Calculated properties

With r2SCAN with HSE06 band edges, we obtain for the point defect Co_{Ti} in cubic O3SrTi (optimal growth conditions for doping, Co at -1.92 eV and Ti at -8.87 eV on a chemical-potential scale where the pure elements are 0) (remark: not converged with the cell's size; not checked against measurements) a formation energy with Fermi level at valence band top (charge -3) of 7.33 eV. With transition-state theory on r2SCAN+rVV10, we obtain for the reaction [C5H7O2]* + Mo(C6H6)2 → [C5H7O2]Mo(C6H6)* + C6H6 at a full inhibitor layer of acetylacetone (enol) (bound by Hacac → C5H7O2* + ½ H2; 3.3 per nm²) on pristine Mo(110) (A = 1.54 nm², P = 10 Pa) (remark: not checked against measurements; a structure isn't fully relaxed; from a constrained structure, not a true saddle; the separated products may be too high; the true top may be higher; with estimated vibrations) a log10 of the net rate per site in s⁻¹, ignoring competing reactions (150 °C) of -19.4, a log10 of the net rate per site in s⁻¹, ignoring competing reactions (250 °C) of -15.1 and a log10 of the net rate per site in s⁻¹, ignoring competing reactions (350 °C) of -12.2. With r2SCAN + Kubo-Greenwood on PBEsol geometries, we obtain for randomly distributed Si vacancies in LuSi (Cmcm) (c = 6.2/100 per lattice site, or 12% relative to Si sites only, static ions, directional average) (remark: not checked against measurements) a residual resistivity of 125 μΩ cm and a residual resistivity per defect concentration of 20 μΩ cm per % of sites. Calculations on a Zn atom (bonded to 4 O at 1.99 to 2.05 Å) in a-InGaZnO4 cooled at a rate of 270 × 10¹² K/s (pristine structure from quench run 4) with r²SCAN (remark: such values missed their lab check; a learned potential made the glass) yield a quadrupole coupling C_Q of ⁶⁷Zn of 22.8 MHz and a field-gradient asymmetry η of 0.23. Calculations on the gas-phase dissociative electron attachment e⁻ + VO(OiPr) → VO⁻ + OiPr with r2SCAN-D4//ωB97X-D3(BJ) (remark: not checked against measurements) yield a thermochemical threshold energy at 0 K of 2.93 eV. Calculations on the etch step (*Si)2SiH2 + H(g) → (*Si)SiH3 + *Si• (H• breaking the Si-Si back bond; once the site has reacted with 1 H2) on H-terminated Si(111) with one H per top-layer Si atom (1.15 nm² supercell) with r2SCAN+rVV10 yield a length of the new Si-H bond in the product of 1.49 Å. Calculations on AlMe3 adsorbed on Ru(0001), with a full layer of H in fcc hollows (non-dissociative adsorption, θ = 0.99 nm⁻²) with r2SCAN+rVV10 yield a net Bader charge on the adsorbate of -0.01 e and a work function change on adsorption of 0.12 eV. Calculations on the aqueous Ga(OH)2(H2O)-OGa(OH)2(H2O) + HBr reaction (Ga–O cleavage, Ga2O3 cluster model) (extra explicit H2O: 3, etchant: 1 mol/L, preassociated, pathway: metal binds incoming ligand first) with ωB97M-V/SMD//B3LYP-D4 (remark: this method missed its lab check; the metal has fewer neighbors than in many solids, so may react far more easily than its film; the metal may hold too few waters; ωB97M-V's barriers on metals are below measured ones; forms with a further bridge, which can be much lower, were left out) yield a gas-phase electronic part of the Gibbs energy barrier at 25 °C of 79.0 kJ/mol, a continuum solvation part of the Gibbs energy barrier at 25 °C of -48.3 kJ/mol, a zero-point part of the Gibbs energy barrier at 25 °C of 0.2 kJ/mol, a thermal enthalpy part of the Gibbs energy barrier at 25 °C of -2.8 kJ/mol and an entropic (-TΔS) part of the Gibbs energy barrier at 25 °C of 6.1 kJ/mol. Calculations on Bi-substituted Pbca HfO2 (antipolar orthorhombic), Bi/(all cations) = 12.5%, compensating O vacancy site fraction = 3.12% (fully relaxed Hf28Bi4O62 supercell, one special quasi-random structure) with GGA-PBEsol (remark: not checked against measurements) yield a shortest edge of the pseudocubic cell of 5.073 Å, a middle edge of the pseudocubic cell of 5.117 Å and a longest edge of the pseudocubic cell of 5.252 Å. With RPBE//rev-vdW-DF2, we obtain for the reaction Rh(cod)(Cp)* → Rh(cyclo[CCHCHCHCH])(cod)* + H* on Rh(111) precovered with 10.2 H per nm² (1.57 nm² cell, cod: 1,5-cyclooctadiene) (remark: the barrier may be too high, as the path starts above the reactants' lowest state; the reactant is unbound in this method, so this means little) an activation barrier from the adsorbed reactant of 0.51 eV. Calculations on an In atom (with a share of the trapped electrons; neighbours O at 2.16, 2.21 and 2.26 Å; nearest metal Zn at 2.74 Å; 2.02 Å from the defect) at an O vacancy (charge 0; the missing O was bonded to 3 In and 1 Zn; nearest metals Zn at 1.8 Å, In at 2.0 Å, In at 2.5 Å, In at 2.7 Å and Zn at 2.8 Å) in amorphous In-Zn oxide (In:Zn = 1:1) with HSE06 on r2SCAN geometries (remark: such values missed their lab check, which had only other elements; a learned potential made the glass) yield a quadrupole coupling C_Q of ¹¹⁵In of -345 MHz and a field-gradient asymmetry η of 0.22. With transition-state theory on rev-vdW-DF2//r2SCAN+rVV10, we obtain for the etch step (*Ge)2(*SiH)GeH + HF(g) → (*Ge)2(*SiH)GeF + H2(g) (HF replacing H) on Si0.5Ge0.5(100)-(2×1), with one H on each dimer atom (1.22 nm² cell) (remark: r2SCAN+rVV10 missed its lab check on barriers; a lower path may exist; one random arrangement of the alloy) a log10 of the rate of crossing the barrier in s⁻¹ (from the gas at 1 Torr, per free site, 25 °C) of -14.6, a log10 of the rate of crossing the barrier in s⁻¹ (from the gas at 1 Torr, per free site, 250 °C) of -6.7, a log10 of the rate of crossing the barrier in s⁻¹ (from the gas at 1 Torr, per free site, 600 °C) of -2.4, a log10 of the rate constant of crossing the barrier in s⁻¹ (from the adsorbed state, 25 °C) of -8.4 and a log10 of the rate constant of crossing the barrier in s⁻¹ (from the adsorbed state, 250 °C) of 0.5. Calculations on a vacuum-separated HfO2 (011) slab containing 10 cation layers and constructed from the monoclinic structure (space group P21/c) (bare surfaces) with r2SCAN+rVV10 (remark: not checked against measurements) yield a mean bond length of O bound to 2 cations (at the surface) of 1.97 Å, a mean Bader charge of O bound to 2 cations (at the surface) of -1.22 e, a mean bond length of O bound to 3 cations (at the surface) of 2.11 Å and a mean Bader charge of O bound to 3 cations (at the surface) of -1.32 e. With r2SCAN ΔSCF, we obtain for a metal with a share of the trapped electrons at an O vacancy holding one H (charge -1; with two electrons trapped on metals) in amorphous In-Ga-O with In:Ga = 3:1 (remark: not checked against measurements; a learned potential made the glass; most sites may ionize in a larger cell; some sites include a lasting rearrangement of the glass; most sites are probably less stable than at charge +1) a scatter (1σ) of the core-level In 3d binding-energy shift (over 11 sites where that is In) of 0.30 eV. With ωB97X-D3(BJ), we obtain for gaseous Ru(CH2CHCHCH2)(SiH3)2(CO)2 a dipole moment of 3.94 D. Calculations on MoO2Cl2 adsorbed on a full inhibitor layer of bis(dimethylamino)dimethylsilane (bound by SiMe2(NMe2)2 + H* → SiC4H12N* + C2H7N; 2.1 per nm²), less one molecule per cell, on a-SiO2 with an OH site density of 4.1 sites/nm² (surface cell area 1.45 nm²) with transition-state theory on r2SCAN+rVV10 (remark: not checked against measurements; a better pose may have been missed; one patch of a glass that a learned potential made; the reference layer relaxed to a lower form; the slab has a lower form; with estimated vibrations) yield a Arrhenius activation energy of molecular desorption (400 °C) of 0.70 eV, a log10 of the prefactor of molecular desorption in s⁻¹ (400 °C) of 17.9, a log10 of the rate constant of molecular desorption in s⁻¹ (250 °C) of 11.1 and a log10 of the rate constant of molecular desorption in s⁻¹ (400 °C) of 12.7.